## (10-10)-oriented FrSnAs surface (P6_3mc, #186), 7.3 Å thick layer
HSE results
electron affinity: 2.3 eV